Calculations on Co3Rh2Ru [P3m1, #156] with PBE yield a DOS within ~0.4 eV of EF of 1.205 states/eV per atom, a spin polarization near the Fermi level of -16.51 % and a highest spin magnetic moment among all atomic sites of 1.777 Bohr magnetons. With revPBE, we obtain for a neutral As-on-Sb antisite in GaIn2As2Sb [P3m1, #156] (cell size N_atoms = 24) a DOS within ~0.4 eV of EF of 0.058 states/eV per atom. Calculations on Sn6CuAuAg4 [R-3, #148] with RPBE yield a DOS within ~0.4 eV of EF of 0.370 states/eV per atom. With PBEsol, we obtain for Ta substituting for Nb in NbW2Mo [Pmmm] (25% Ta) a DOS within ~0.4 eV of EF of 0.450 states/eV per atom. Calculations on B2 ScAl [Pm-3m] with RPBE yield a DOS within ~0.4 eV of EF of 0.500 states/eV per atom. Calculations on a neutral W-on-Mo antisite in MoWB [P3m1, #156] (cell size N_atoms = 27) with r²SCAN yield a DOS within ~0.4 eV of EF of 0.372 states/eV per atom. Calculations on Hf6TaC7 [C2/m] with MS2 yield a DOS within ~0.4 eV of EF of 0.167 states/eV per atom. Calculations on a B substitutional on Si (site 1 of 4) in Sn2Si4C5Ge [Cm, #8] (1 out of 12) with PBEsol yield a DOS within ~0.4 eV of EF of 0.029 states/eV per atom. With PBEsol, we obtain for β-brass (ZnCu) a DOS within ~0.4 eV of EF of 0.256 states/eV per atom. Calculations on a neutral vacant Li site (12-fold site) in Li15Si4 [I-43d, #220] (cell size N_atoms = 38) with rSCAN (remark: doubtful) yield a DOS within ~0.4 eV of EF of 0.298 states/eV per atom. Calculations on P [Cmce, #64] with r²SCAN+rVV10 yield a DOS within ~0.4 eV of EF of 0.052 states/eV per atom. Calculations on a neutral vacant Ti site in 1T-TiSe2 (cell size N_atoms = 27) with LDA yield a DOS within ~0.4 eV of EF of 0.395 states/eV per atom. With PBE, we obtain for NbSi3C4 [P3m1, #156] (remark: doubtful: the average over energy may be far from the value at the Fermi level itself, and can even change the other way) a DOS within ~0.4 eV of EF of 0.255 states/eV per atom. Calculations on a neutral C interstitial in ω-Zr [P6/mmm] (36-atom cell) with r²SCAN yield a DOS within ~0.4 eV of EF of 0.876 states/eV per atom. With LDA, we obtain for TiB [Pnma] a DOS within ~0.4 eV of EF of 0.546 states/eV per atom. With LDA, we obtain for Ag3As [P63/mmc] a DOS within ~0.4 eV of EF of 0.315 states/eV per atom. Calculations on WC-type TaN with PBEsol yield a DOS within ~0.4 eV of EF of 0.057 states/eV per atom. With LDA, we obtain for TaSnSe4 [P2/m] a DOS within ~0.4 eV of EF of 0.372 states/eV per atom. With PBEsol, we obtain for a S substitutional on C in Si3C [R-3m, #166] (1 out of 8) a DOS within ~0.4 eV of EF of 0.139 states/eV per atom. Calculations on Hf4CN3 [Pm-3m, #221] with revTPSS yield a DOS within ~0.4 eV of EF of 0.277 states/eV per atom. With PBE, we obtain for Si7C [Amm2, #38] a DOS within ~0.4 eV of EF of 0.112 states/eV per atom. With r²SCAN+rVV10, we obtain for CoB [Pnma, #62] a DOS within ~0.4 eV of EF of 0.290 states/eV per atom. Calculations on alpha-MnAs [P63/mmc] with r²SCAN yield a DOS within ~0.4 eV of EF of 0.449 states/eV per atom, a spin polarization near the Fermi level of 4.58 % and a highest spin magnetic moment among all atomic sites of 3.510 Bohr magnetons. Experiment gives it an ordered moment of 2.7 μB (NiAs type, powder, for Mn, 293 K, magnetic form factor extrapolated to zero scattering vector, neutron diffraction). Calculations on a Mn substitutional on Ni in NiCoSi4 [P4/mmm, #123] (1 out of 4) with PBE yield a DOS within ~0.4 eV of EF of 0.340 states/eV per atom, a spin polarization near the Fermi level of -9.38 %, a total spin magnetic moment of the cell of 0.829 Bohr magnetons and a highest spin magnetic moment among all atomic sites of 0.650 Bohr magnetons.